First-principles data

| compound | symmetry | system | functional | remark | ionisation energy [eV] |
|---|---|---|---|---|---|
| magnesium lead tin sulfide (MgPb$_2$Sn$_2$S$_5$) | R3m | (11$\bar{2}$0) slab, d$_{slab}$ = 8.0 Å | DFT-LDA | - | 4.78 |
| potassium copper oxide (K$_2$CuO$_2$) | - | film with its surfaces parallel to the (110) planes, around 11 Å in thickness, indices relative to the ordered structure's axes, outermost Cu exchanged for Ni | HSE06 hybrid DFT | - | 5.08 |
| Cd4HgO5 | C2/m | (100) surface, 14.4 Å film | HSE06 hybrid DFT | - | 5.17 |
| cesium iridium oxide (Cs$_4$IrO$_4$) | C2/m | (010) slab, d$_{slab}$ = 13.3 Å | HSEsol | - | 3.82 |
| Rb2RhCo2S4 | Fmmm | (110) surface, 7.4 Å film | HISS | - | 4.46 |
| BaAl2Si2 | I4/mmm | (101) surface, 4.0 Å film | r2SCAN meta-GGA | - | 4.66 |
| ScSeCl | Pmmn | ultrathin sheet, 3-layer | r2SCAN meta-GGA | - | 6.34 |
| Ge$_2$Si$_3$(110) slab | C2/c | 9.3 Å thick hydrogen-passivated film | HSEsol | - | 5.11 |
| Cd2OSe | Cmc21 | (100) surface, 9.3 Å film | HSE06 hybrid DFT | - | 6.01 |
| In2GaPSb2 | I-4m2 | (100) surface, 8.7 Å film | mBEEF | - | 4.92 |
| Na2PtS2 | Immm | (010) surface, 6.6 Å film | DFT-LDA | - | 4.81 |
| TlCdBr3 | Pnma | (010) surface, 4.1 Å film | N12 | - | 6.47 |
| PdRb$_2$SSe(100) slab | Cmc2$_1$ | d$_{slab}$ = 3.7 Å | MS-PBEl | - | 2.71 |
| BiMgS$_2$Br(100) slab | C2/m | d$_{slab}$ = 6.3 Å | HSE06 hybrid DFT | - | 5.87 |
| barium nickel trioxide (BaNiO3) | P6_3mc, No. 186 | (11-20) slab, 8.4 Å thin film | HSE06 hybrid DFT | - | 6.51 |
| Sr$_2$OTe(010) slab | Cmcm | d$_{slab}$ = 14.6 Å | HSE06 hybrid DFT | - | 2.75 |
| Sb$_3$AsS$_6$ | - | neutral arsenic on the antimony site (3-fold site) in a sheet, 40-site supercell | HSE06 hybrid DFT | doubtful | 5.85 |
| Zn$_3$Mg$_2$Se$_4$Te(11$\bar{2}$0) slab | R3m | d$_{slab}$ = 8.2 Å | HSE06 hybrid DFT | - | 6.33 |
| rubidium uranium gold telluride (RbUAuTe$_3$) | Cmcm | (110) slab, d$_{slab}$ = 12.5 Å | DFT (PBEsol) | - | 4.18 |
| Ga$_4$NP$_2$As(010) slab | Cm | d$_{slab}$ = 7.4 Å | DFT-LDA | - | 5.59 |
| InAlN2 | Pna21 | (010) surface, 10.0 Å film | DFT (PBEsol) | - | 5.61 |
| VOF$_2$ | Imm2 | ultrathin sheet, 3-layer | rev-vdW-DF2 | - | 6.74 |
| barium calcium silver sulfide (Ba$_2$CaAg$_2$S$_4$) | C2/m | (010) slab, d$_{slab}$ = 8.1 Å | DFT (PBEsol) | - | 3.88 |
| calcium lead bromide (CaPb$_2$Br$_6$) | - | sulfur-on-bromine substitution (next to 3 Pb) in a sheet, sublattice concentration 1/18 | r2SCAN meta-GGA | - | 7.03 |
| HPbOI | C2/m | ultrathin sheet, 2-layer | HISS | - | 6.48 |
| LaHBr$_2$ | P6$_3$/mmc | ultrathin sheet, 3-layer | r²SCAN+rVV10 | - | 7.43 |
| Zn$_2$BeSeTe$_2$(11$\bar{2}$0) slab | P3m1 | d$_{slab}$ = 4.1 Å | DFT-LDA | - | 5.87 |
| Ga$_2$S$_2$Te(010) slab | Cc | d$_{slab}$ = 13.9 Å | HSEsol | - | 6.10 |
| CuBaBSe$_3$(100) slab | C2/m | d$_{slab}$ = 5.1 Å | HSE06 hybrid DFT | - | 4.56 |
| Rb-Au-Sn compound Rb$_3$AuSn$_4$ | Pmmn | (100) slab, d$_{slab}$ = 7.1 Å | DFT (PBEsol) | - | 3.00 |
| Al4PAs3 | P3m1 | (11-20) surface, 7.9 Å film | HISS | - | 6.37 |
| antifluorite Rb$_2$O(110) slab | - | d$_{slab}$ = 4.7 Å | r²SCAN+SOC | - | 2.00 |